Computed values

Calculations on CoFe₃Mn(100) surface (Imm2, #44) (film thickness 3.6 Å) with HSE (remark: doubtful: it includes the strain energy of another functional's geometry) yield a surface energy σ of 1.31 J/m². Calculations on AlScY₄O₉ (P2₁/c, #14) with HSE yield a calculated band gap of 5.46 eV.